NaTlSr2Cl6 (R3) | r2SCAN+rVV10 shifted to the HSE06 gap | n∞: 1.70 | ε∞: 2.88 | real refractive index (589 nm): 1.73 | birefringence in the long-wavelength limit: 0.018 | birefringence Δn at 589 nm: 0.019 | Abbe coefficient: 34
C20H13N3OS (P-1, triclinic) | r2SCAN+rVV10 shifted to the HSE06 gap | n∞: 2.12 | ε∞: 4.49 | real refractive index (589 nm): 2.71 | birefringence in the long-wavelength limit: 1.038 | birefringence Δn at 589 nm: 2.192 | threshold energy for direct absorption of 1 per micrometer: 2.31 eV
Tl2BaNbCl8 (P2/m, monoclinic) | r2SCAN+rVV10 shifted to the HSE06 gap | n∞: 1.95 | ε∞: 3.78 | real refractive index (589 nm): 2.01 | birefringence in the long-wavelength limit: 0.169 | birefringence Δn at 589 nm: 0.209 | threshold energy for direct absorption of 1 per micrometer: 3.11 eV
K2Ca2Si2O7 (P-31m, trigonal) | r2SCAN shifted to the HSE06 gap | n∞: 1.65 | ε∞: 2.74 | real refractive index (589 nm): 1.67 | birefringence in the long-wavelength limit: 0.012 | birefringence Δn at 589 nm: 0.012 | Abbe coefficient: 65
Tl2NpCl6 (P21/c) | r2SCAN+rVV10 shifted to the HSE06 gap | n∞: 1.90 | ε∞: 3.61 | real refractive index (589 nm): 1.94 | birefringence in the long-wavelength limit: 0.008 | birefringence Δn at 589 nm: 0.008 | Abbe coefficient: 30
NaCeTi2O6 (Pmn2_1, orthorhombic) | r2SCAN+U shifted to the HSE06 gap | n∞: 2.29 | ε∞: 5.24 | real refractive index (589 nm): 2.53 | birefringence in the long-wavelength limit: 0.006 | birefringence Δn at 589 nm: 0.073 | threshold energy for direct absorption of 1 per micrometer: 1.97 eV
ScNbNi2Sn2 (R3m, rhombohedral) | r2SCAN shifted to the HSE06 gap | n∞: 4.46 | ε∞: 19.9 | real refractive index (589 nm): 5.08 | birefringence in the long-wavelength limit: 0.018 | birefringence Δn at 589 nm: 0.573 | threshold energy for direct absorption of 1 per micrometer: 1.35 eV
LaCeH2Br4 (P-6m2) | r2SCAN+rVV10 shifted to the HSE06 gap | n∞: 1.87 | ε∞: 3.48 | real refractive index (589 nm): 1.89 | birefringence in the long-wavelength limit: 0.066 | birefringence Δn at 589 nm: 0.072 | Abbe coefficient: 46
WMo2S6 (P-6m2, hexagonal) | r2SCAN+rVV10 shifted to the HSE06 gap | n∞: 3.35 | ε∞: 11.2 | real refractive index (589 nm): 4.19 | birefringence in the long-wavelength limit: 0.784 | birefringence Δn at 589 nm: 1.683 | threshold energy for direct absorption of 1 per micrometer: 2.11 eV
bismuth oxysulphide (C2/c, monoclinic) | r2SCAN shifted to the HSE06 gap | n∞: 2.79 | ε∞: 7.80 | real refractive index (589 nm): 3.21 | birefringence in the long-wavelength limit: 0.370 | birefringence Δn at 589 nm: 0.768 | threshold energy for direct absorption of 1 per micrometer: 2.24 eV
La2NiPtO6 (C2/m, monoclinic) | r2SCAN+U shifted to the HSE06 gap | n∞: 2.31 | ε∞: 5.35 | real refractive index (589 nm): 2.40 | birefringence in the long-wavelength limit: 0.062 | birefringence Δn at 589 nm: 0.070 | Abbe coefficient: 21
Ag8GeS6 (Pmn2_1, orthorhombic) | r2SCAN shifted to the HSE06 gap | n∞: 2.77 | ε∞: 7.70 | real refractive index (589 nm): 2.91 | birefringence in the long-wavelength limit: 0.011 | birefringence Δn at 589 nm: 0.075 | threshold energy for direct absorption of 1 per micrometer: 1.26 eV
K2BaMo2O8 (R-3m, rhombohedral) | r2SCAN shifted to the HSE06 gap | n∞: 1.84 | ε∞: 3.40 | real refractive index (589 nm): 1.88 | birefringence in the long-wavelength limit: 0.010 | birefringence Δn at 589 nm: 0.012 | Abbe coefficient: 36
Lu2MoO6 (I-42m, tetragonal) | r2SCAN shifted to the HSE06 gap | n∞: 2.05 | ε∞: 4.19 | real refractive index (589 nm): 2.09 | birefringence in the long-wavelength limit: 0.036 | birefringence Δn at 589 nm: 0.040 | Abbe coefficient: 32
KCmS2 (R-3m, rhombohedral) | r2SCAN+rVV10 shifted to the HSE06 gap | n∞: 2.24 | ε∞: 5.00 | real refractive index (589 nm): 2.36 | birefringence in the long-wavelength limit: 0.155 | birefringence Δn at 589 nm: 0.210 | Abbe coefficient: 12
MgBi (P2_12_12_1, orthorhombic) | r2SCAN+rVV10 shifted to the HSE06 gap | n∞: 4.96 | ε∞: 24.6 | real refractive index (589 nm): 3.89 | birefringence in the long-wavelength limit: 1.395 | birefringence Δn at 589 nm: 0.434 | threshold energy for direct absorption of 1 per micrometer: 0.45 eV